Calculated properties

Ca3Al2O6 (I4/mmm) / rigid-ion Morse (force field) / G_VRH: 45.87 GPa / isotropic Young's modulus in the Voigt–Reuss–Hill (VRH) scheme: 124.9 GPa / elastic tensor component C11: 197.1 GPa / elastic tensor component C12: 190.0 GPa / elastic tensor component C13: 80.43 GPa / elastic tensor component C33: 264.6 GPa; vs measured: Ca3Al2O6 (Pa-3): Young's modulus = 145 GPa
Sc3Pd2Zn (P4/mmm) / PET-MAD-S 1.6 (machine-learned potential) / G_VRH: 39.06 GPa / isotropic Young's modulus in the Voigt–Reuss–Hill (VRH) scheme: 102.2 GPa / elastic tensor component C11: 132.9 GPa / elastic tensor component C12: 68.30 GPa / elastic tensor component C13: 67.76 GPa / elastic tensor component C33: 127.0 GPa
Y8C3NSe4 (R-3m) / PET-MAD-S 1.6 (machine-learned potential) / G_VRH: 75.37 GPa / isotropic Young's modulus in the Voigt–Reuss–Hill (VRH) scheme: 179.0 GPa / elastic tensor component C11: 189.9 GPa / elastic tensor component C12: 41.57 GPa / elastic tensor component C13: 50.51 GPa / elastic tensor component C33: 194.8 GPa
YAgSnPbS4 (P2/m) / r2SCAN / G_VRH: 27.55 GPa / isotropic Young's modulus in the Voigt–Reuss–Hill (VRH) scheme: 72.61 GPa / VRH Poisson's ratio: 0.318 / longitudinal wave speed c_L in a polycrystal: 4.243 km/s / isotropic aggregate V_S: 2.192 km/s / θ_D from the mean sound velocity: 254.8 K
Co2NiAg (I4/mmm) / EAM (force field) / G_VRH: 41.60 GPa / isotropic Young's modulus in the Voigt–Reuss–Hill (VRH) scheme: 114.0 GPa / elastic tensor component C11: 171.2 GPa / elastic tensor component C12: 138.7 GPa / elastic tensor component C13: 130.2 GPa / elastic tensor component C33: 182.1 GPa
LaRhPdP2 (P4/nmm) / PET-OMAD-S (machine-learned potential) / G_VRH: 52.05 GPa / isotropic Young's modulus in the Voigt–Reuss–Hill (VRH) scheme: 139.1 GPa / elastic tensor component C11: 201.0 GPa / elastic tensor component C12: 115.7 GPa / elastic tensor component C13: 101.7 GPa / elastic tensor component C33: 238.2 GPa
Mo4GaGeC2 (P-6m2) / PET-OMAD-S (machine-learned potential) / G_VRH: 81.28 GPa / isotropic Young's modulus in the Voigt–Reuss–Hill (VRH) scheme: 213.8 GPa / elastic tensor component C11: 267.8 GPa / elastic tensor component C12: 132.3 GPa / elastic tensor component C13: 165.7 GPa / elastic tensor component C33: 280.5 GPa
AlInN2 (P4/mmm) / SevenNet-0 (machine-learned potential) / G_VRH: 104.7 GPa / isotropic Young's modulus in the Voigt–Reuss–Hill (VRH) scheme: 274.0 GPa / formation energy referenced to the Fm-3m phases of InN and AlN: 291.8 meV/atom / VRH Poisson's ratio: 0.309 / longitudinal wave speed c_L in a polycrystal: 7.767 km/s / isotropic aggregate V_S: 4.085 km/s
B20 PtAl (P213) / PET-OMat-S (machine-learned potential) / G_VRH: 73.89 GPa / isotropic Young's modulus in the Voigt–Reuss–Hill (VRH) scheme: 195.4 GPa / elastic tensor component C11: 286.5 GPa / elastic tensor component C12: 131.2 GPa / elastic tensor component C44: 71.51 GPa / VRH Poisson's ratio: 0.322
Ag3Cu2 (P4mm) / EAM (force field) / G_VRH: 37.90 GPa / isotropic Young's modulus in the Voigt–Reuss–Hill (VRH) scheme: 103.2 GPa / elastic tensor component C11: 196.9 GPa / elastic tensor component C12: 75.97 GPa / elastic tensor component C13: 111.6 GPa / elastic tensor component C33: 134.1 GPa
CoPt3Al4 (R3) / PET-OMat-S (machine-learned potential) / G_VRH: 74.59 GPa / isotropic Young's modulus in the Voigt–Reuss–Hill (VRH) scheme: 196.0 GPa / max. Γ phonon freq. (computed cell): 359.8 cm-1 / formation energy referenced to the P213 phases of PtAl and CoAl: -0.955 meV/atom / VRH Poisson's ratio: 0.314 / longitudinal wave speed c_L in a polycrystal: 5.001 km/s
V2Se3 (P21/m) / PET-OMat-S (machine-learned potential) / G_VRH: 31.10 GPa / isotropic Young's modulus in the Voigt–Reuss–Hill (VRH) scheme: 72.88 GPa / VRH Poisson's ratio: 0.172 / longitudinal wave speed c_L in a polycrystal: 3.606 km/s / isotropic aggregate V_S: 2.271 km/s / θ_D from the mean sound velocity: 280.6 K
Li4Sr4BiSb3 (I4mm) / PBEsol / G_VRH: 24.60 GPa / isotropic Young's modulus in the Voigt–Reuss–Hill (VRH) scheme: 59.73 GPa / max. Γ phonon freq. (computed cell): 355.2 cm-1 / formation energy referenced to the P4/nmm phases of LiSrBi and LiSrSb: 1.351 meV/atom / VRH Poisson's ratio: 0.214 / longitudinal wave speed c_L in a polycrystal: 3.741 km/s
Sn4PtS8Se2 (Cm) / PET-MAD-S 1.6+D3(BJ) (machine-learned potential) / G_VRH: 20.71 GPa / isotropic Young's modulus in the Voigt–Reuss–Hill (VRH) scheme: 52.09 GPa / VRH Poisson's ratio: 0.257
Cs4ZnCdSb2H2 (Pm) / PET-OMat-S (machine-learned potential) / G_VRH: 6.07 GPa / isotropic Young's modulus in the Voigt–Reuss–Hill (VRH) scheme: 15.57 GPa / max. Γ phonon freq. (computed cell): 1206 cm-1 / formation energy referenced to the P21/m phases of Cs2CdSbH and Cs2ZnSbH: 4.233 meV/atom / VRH Poisson's ratio: 0.282 / longitudinal wave speed c_L in a polycrystal: 2.215 km/s
Sc3Mn2IrGe3 (Amm2) / PET-OMat-S (machine-learned potential) / G_VRH: 64.59 GPa / isotropic Young's modulus in the Voigt–Reuss–Hill (VRH) scheme: 162.6 GPa / VRH Poisson's ratio: 0.259 / longitudinal wave speed c_L in a polycrystal: 5.217 km/s / isotropic aggregate V_S: 2.976 km/s / θ_D from the mean sound velocity: 386.3 K
Ca2MgMoO6 (Fm-3m) / r2SCAN / G_VRH: 87.83 GPa / isotropic Young's modulus in the Voigt–Reuss–Hill (VRH) scheme: 221.0 GPa / elastic tensor component C11: 284.3 GPa / elastic tensor component C12: 86.27 GPa / elastic tensor component C44: 81.08 GPa / VRH Poisson's ratio: 0.258
HfGaAl (P4/nmm) / PET-MAD-S 1.6 (machine-learned potential) / G_VRH: 58.90 GPa / isotropic Young's modulus in the Voigt–Reuss–Hill (VRH) scheme: 150.9 GPa / elastic tensor component C11: 192.9 GPa / elastic tensor component C12: 100.7 GPa / elastic tensor component C13: 53.91 GPa / elastic tensor component C33: 233.2 GPa
Ti3Ta2NbGeSi2 (Amm2) / PET-MAD-S 1.6 (machine-learned potential) / G_VRH: 88.21 GPa / isotropic Young's modulus in the Voigt–Reuss–Hill (VRH) scheme: 224.1 GPa / max. Γ phonon freq. (computed cell): 416.4 cm-1 / formation energy referenced to the P-62m phases of Ti3Nb3GeSi2 and Ti3Ta3GeSi2: 1.438 meV/atom / VRH Poisson's ratio: 0.270 / longitudinal wave speed c_L in a polycrystal: 5.765 km/s
In3Ga2AlN3As3 (Cm) / PET-OMAD-S (machine-learned potential) / G_VRH: 35.30 GPa / isotropic Young's modulus in the Voigt–Reuss–Hill (VRH) scheme: 93.41 GPa / max. Γ phonon freq. (computed cell): 560.3 cm-1 / formation energy referenced to the P31m phases of Ga5AlN3As3 and In5AlN3As3: -78.11 meV/atom / VRH Poisson's ratio: 0.323 / Vickers hardness H_V from an empirical formula: 5.330 GPa
CoCuAl (P3m1) / EAM (force field) (remark: doubtful: it relaxed to a cell whose proportions differ from the given one's by over 8%) / G_VRH: 30.16 GPa / isotropic Young's modulus in the Voigt–Reuss–Hill (VRH) scheme: 80.69 GPa / elastic tensor component C11: 133.7 GPa / elastic tensor component C12: 60.82 GPa / elastic tensor component C13: 49.49 GPa / elastic tensor component C33: 159.0 GPa
Sc6SiSe3S2 (C2/m) / PET-OMAD-S (machine-learned potential) / G_VRH: 53.31 GPa / isotropic Young's modulus in the Voigt–Reuss–Hill (VRH) scheme: 132.8 GPa / VRH Poisson's ratio: 0.246 / longitudinal wave speed c_L in a polycrystal: 5.994 km/s / isotropic aggregate V_S: 3.481 km/s / θ_D from the mean sound velocity: 432.2 K
MgCeSn2 (I-42m) / MACE-MPA-0 (machine-learned potential) / G_VRH: 26.38 GPa / isotropic Young's modulus in the Voigt–Reuss–Hill (VRH) scheme: 67.67 GPa / elastic tensor component C11: 87.96 GPa / elastic tensor component C12: 33.32 GPa / elastic tensor component C13: 36.16 GPa / elastic tensor component C33: 79.81 GPa
Sr3Al3SiGeNbO14 (P3) / SevenNet-0 (machine-learned potential) / G_VRH: 44.68 GPa / isotropic Young's modulus in the Voigt–Reuss–Hill (VRH) scheme: 115.3 GPa / max. Γ phonon freq. (computed cell): 962.5 cm-1 / VRH Poisson's ratio: 0.290 / longitudinal wave speed c_L in a polycrystal: 6.083 km/s / isotropic aggregate V_S: 3.306 km/s
AgSeF5 (Cc) / PBEsol / G_VRH: 3.70 GPa / isotropic Young's modulus in the Voigt–Reuss–Hill (VRH) scheme: 9.58 GPa / VRH Poisson's ratio: 0.295
LaFeAl2O6 (R3) / PET-OMat-S (machine-learned potential) (remark: not the ground state) / G_VRH: 99.33 GPa / isotropic Young's modulus in the Voigt–Reuss–Hill (VRH) scheme: 250.4 GPa / elastic tensor component C11: 342.2 GPa / elastic tensor component C12: 118.6 GPa / elastic tensor component C13: 86.98 GPa / elastic tensor component C33: 303.8 GPa
Hf4S (P2/c) / PET-OMat-S (machine-learned potential) / G_VRH: 53.61 GPa / isotropic Young's modulus in the Voigt–Reuss–Hill (VRH) scheme: 138.1 GPa / VRH Poisson's ratio: 0.288 / longitudinal wave speed c_L in a polycrystal: 3.928 km/s / isotropic aggregate V_S: 2.145 km/s / θ_D from the mean sound velocity: 257.1 K
BaSrSn2N4 (I-4) / PBEsol / G_VRH: 29.93 GPa / isotropic Young's modulus in the Voigt–Reuss–Hill (VRH) scheme: 80.59 GPa / elastic tensor component C11: 207.0 GPa / elastic tensor component C12: 66.24 GPa / elastic tensor component C13: 67.22 GPa / elastic tensor component C33: 77.03 GPa
LuYO4 (Cm) / MACE-MPA-0 (machine-learned potential) / G_VRH: 59.75 GPa / isotropic Young's modulus in the Voigt–Reuss–Hill (VRH) scheme: 159.4 GPa / VRH Poisson's ratio: 0.334 / longitudinal wave speed c_L in a polycrystal: 5.795 km/s / isotropic aggregate V_S: 2.896 km/s / θ_D from the mean sound velocity: 414.2 K
LiCuAg2Cl4 (I-42m) / GFN1-xTB (tight binding) / G_VRH: 6.59 GPa / isotropic Young's modulus in the Voigt–Reuss–Hill (VRH) scheme: 18.76 GPa / elastic tensor component C11: 45.40 GPa / elastic tensor component C12: 35.84 GPa / elastic tensor component C13: 39.57 GPa / elastic tensor component C33: 49.49 GPa
ZrTiNi4Si12 (C2/m) / SevenNet-l3i5 (machine-learned potential) (remark: doubtful: it relaxed to a cell whose proportions differ from the given one's by over 8%) / G_VRH: 36.31 GPa / isotropic Young's modulus in the Voigt–Reuss–Hill (VRH) scheme: 100.4 GPa / max. Γ phonon freq. (computed cell): 471.2 cm-1 / formation energy referenced to the Immm phases of TiNi2Si6 and ZrNi2Si6: 1.809 meV/atom / VRH Poisson's ratio: 0.382 / longitudinal wave speed c_L in a polycrystal: 6.493 km/s
Al4NP3 (Cm) / PET-MAD-S 1.6 (machine-learned potential) / G_VRH: 60.34 GPa / isotropic Young's modulus in the Voigt–Reuss–Hill (VRH) scheme: 150.4 GPa / VRH Poisson's ratio: 0.246 / Vickers hardness H_V from an empirical formula: 9.112 GPa